DFT results

C22H28Cl6O9 in R3m was studied in r2SCAN+rVV10, where its formation energy per atom equals -0.33 eV/atom.
Within DFT (r2SCAN), CuPd4Se8 in R-3m is found to have a formation energy per atom of -0.27 eV/atom.
Ca3Rh2Zn4 in C2/m was studied in DFT (r2SCAN), where its formation energy per atom equals -0.39 eV/atom.
FePdPtZn in I-4m2 was studied in DFT (r2SCAN), where its formation energy per atom equals -0.42 eV/atom.
SrSb2 in Pnma was studied in r2SCAN+rVV10, where its formation energy per atom equals -0.81 eV/atom.
Within r2SCAN+rVV10, Ga2SbAs in I-42d is found to have a formation energy per atom of -0.31 eV/atom.
Fr2RaP2O6 in R-3m was studied in DFT (r2SCAN), where its formation energy per atom equals -2.54 eV/atom.
Within DFT (r2SCAN), BiIn2WO8 in Cmmm is found to have a formation energy per atom of -1.78 eV/atom.
Within DFT (r2SCAN), V2Pd9Ga in P4/mmm is found to have a formation energy per atom of -0.35 eV/atom.
ZrRhB4 in Pbam was studied in DFT (r2SCAN), where its formation energy per atom equals -0.62 eV/atom.
SrPt4Sb6 in C2/c was studied in DFT (r2SCAN), where its formation energy per atom equals -0.69 eV/atom.
C6H8ClNO in P2_1/c was studied in r2SCAN+rVV10, where its formation energy per atom equals -0.31 eV/atom.
Within DFT (r2SCAN), CaYRh2 in Fm-3m is found to have a formation energy per atom of -0.61 eV/atom.
Within DFT (r2SCAN), LaYPt2 in Amm2 is found to have a formation energy per atom of -1.29 eV/atom.
Pb3HgBr6 in P2_1/m was studied in r2SCAN+rVV10, where its formation energy per atom equals -0.90 eV/atom.
Within DFT (r2SCAN), WAlB MAB phase is found to have a formation energy per atom of -0.33 eV/atom.